DFT results

| compound | space group | case | method | remark | result |
|---|---|---|---|---|---|
| ferroelectric LiNbO3 | R3c | interstitial Si, in the growth that favours it most, with chemical potentials relative to the elements of -1.95 eV for Si | r²SCAN with HSE06 band edges | a lower state may be missing; the guest may have taken a host atom's site; not checked against measurements | charge-state +4 formation energy (E_F at the VB maximum) -13.15 eV; defect formation energy E^f for a mid-gap Fermi level -3.09 eV |
| gamma-InSe | R3m, No. 160 | bromine at the selenium position, Wyckoff 3a site with 3 In neighbours, mean distance 2.65 Å, under the most favourable growth conditions, Δμ_Br = -1.27 eV and Δμ_Se = -1.1 eV relative to the elemental phases | r²SCAN+rVV10 with HSE06 band edges | not checked against measurements | charge-state +1 formation energy (E_F at the VB maximum) -0.01 eV; charge-state -1 formation energy (E_F at the VB maximum) 2.48 eV; defect formation energy E^f for a mid-gap Fermi level 0.56 eV |
| β-Ga2O3 | C2/m | Ti on Ga's site, on the 4i site with 6 O neighbours at a mean 2.00 Å, in the growth that favours it most, with chemical potentials relative to the elements of -3.27 eV for Ti and -0.17 eV for Ga | r²SCAN with HSE06 band edges | not checked against measurements | charge-state +1 formation energy (E_F at the VB maximum) -3.13 eV; defect formation energy E^f for a mid-gap Fermi level -1.04 eV |
| ZnO | - | platinum at the zinc position, under the most favourable growth conditions for the dopant, Δμ_Pt = 0 eV and Δμ_Zn = -2.18 eV relative to the elemental phases | r²SCAN with HSE06 band edges | the defect may not keep this charge in a larger cell; not checked against measurements | charge-state -2 formation energy (E_F at the VB maximum) 8.37 eV |
| ordered Hf₀.₅Zr₀.₅O₂ | P2₁, No. 4 | cerium at the zirconium position, alloy with ordered site occupancies, growth conditions best suited to forming the defect, μ_Ce − μ_Ce(elemental) = -8.97 eV, μ_Zr − μ_Zr(elemental) = -9.04 eV | r²SCAN with HSE06 band edges | not checked against measurements | charge-state 0 formation energy (E_F at the VB maximum) 0.65 eV; charge-state -1 formation energy (E_F at the VB maximum) 4.32 eV; defect formation energy E^f for a mid-gap Fermi level 0.65 eV |
| cubic BN | - | chromium in an interstitial position, under the most favourable growth conditions for the dopant, Δμ_Cr = 0 eV relative to the elemental phase | r²SCAN with HSE06 band edges | a lower state may be missing; an unsure finite-size correction; not checked against measurements | charge-state +3 formation energy (E_F at the VB maximum) 8.52 eV; charge-state +2 formation energy (E_F at the VB maximum) 8.82 eV |
| beta-Si3N4 | P63/m | Ir on Si's site, in the growth that favours it most, with chemical potentials relative to the elements of -0.06 eV for Ir and -1.6 eV for Si | r²SCAN with HSE06 band edges | an unsure finite-size correction; not checked against measurements | charge-state -3 formation energy (E_F at the VB maximum) 17.11 eV; charge-state -4 formation energy (E_F at the VB maximum) 21.40 eV; charge-state -5 formation energy (E_F at the VB maximum) 26.74 eV |
| InN | - | magnesium at the indium position, μ_Mg = -1.4 eV and μ_In = 0 eV, referenced to the elements | r²SCAN with HSE06 band edges | an unsure finite-size correction; not checked against measurements | charge-state -1 formation energy (E_F at the VB maximum) 1.95 eV; defect formation energy E^f for a mid-gap Fermi level 1.61 eV |